Simulation summary

Within AK13, Ca3HfSnO7 in I4mm is found to have a hole effective mass (harmonic mean over directions) of 1.570 m₀.
Within HSE06 hybrid DFT, YTaN2O in P4mm (remark: doubtful) is found to have a hole effective mass (harmonic mean over directions) of 0.617 m₀.
Within SCAN, cubic Y2Si2O7 (yttrium pyrosilicate) in Fd-3m, cubic (uniaxially strained by -0.5% along [110]) (remark: doubtful) is found to have a hole effective mass (harmonic mean over directions) of 1.490 m₀.
Within rVV10, C2H9N11O8 in C2/c (at 2 GPa) (remark: doubtful: two programs disagree under rVV10) is found to have a hole effective mass (harmonic mean over directions) of 4.107 m₀.
Within r2SCAN meta-GGA, orthorhombic Pt3Na2O4 in Immm, orthorhombic is found to have a hole effective mass (harmonic mean over directions) of 0.443 m₀.
LaBi2O4Cl in P4/mmm (+1% biaxial strain in the (001) plane, other dimensions held) was studied in r2SCAN meta-GGA, where its hole effective mass (harmonic mean over directions) equals 1.105 m₀, its median optical transition energy equals 6.601 eV, its E_strained − E_unstrained equals 2.242 meV/atom and its average in-plane stress (tensile positive) equals 2.295 GPa.
Within rev-vdW-DF2, CdCN2 in R-3m (remark: doubtful) is found to have a hole effective mass (harmonic mean over directions) of 0.782 m₀.
Within optB86b-vdW, MgZrRhIn in F-43m is found to have a hole effective mass (harmonic mean over directions) of 0.777 m₀, a G_H of 45.15 GPa, a VRH Young's modulus of 120.5 GPa, an elastic stiffness c11 of 145.7 GPa and an elastic stiffness c12 of 109.7 GPa.
orthorhombic SnCd4Te5 in Imm2, orthorhombic was studied in r2SCAN meta-GGA, where its hole effective mass (harmonic mean over directions) equals 2.620 m₀.
Within r2SCAN+D3(BJ), C7H3AtN4 in P21 (at 1.5 GPa) is found to have a hole effective mass (harmonic mean over directions) of 1.060 m₀.
Within PBEsol+D3(BJ), orthorhombic iodine (remark: doubtful) is found to have a hole effective mass (harmonic mean over directions) of 0.154 m₀.
Within r2SCAN meta-GGA, a 2D sheet of ordered SnSe0.5Te0.5 is found to have a hole effective mass (harmonic mean over directions) of 0.226 m₀.